{"formula": "monoclinic Ag6Au2Mn", "sg": "C2/m", "case": "(001) face, 6.0 Å thin film", "xc": "EV93", "net magnetization [Bohr magnetons per atom]": 0.46}